DFT results

| Compound | Space group | Case | Functional | Result |
|---|---|---|---|---|
| Cu2HgSnSe3Te | Cm | - | LDA | electronic DOS in a window of about ±0.2 eV centered on the Fermi energy 0.080 states/eV per atom |
| LaYRhPd | Amm2 | in the LaYRhNi lattice | HSE06 | calculated bandgap 0.00 eV |
| Sc3B4 | Immm | - | PBEsol | minimum optical phonon frequency ω_min at the Γ point (imaginary modes negative) 200.9 cm-1; EPC constant λ 0.346; electron mean free path at 300 K 5.560 nm |
| Sr2MgSb2 | Cmc21 | - | HSE06 | heat of formation -1.07 eV/atom |